NaLa2TaS3O3 (Pc, no. 7) / r2SCAN+D3(BJ)-ATM (remark: doubtful) / mh* (harmonic average over directions): 2.618 m₀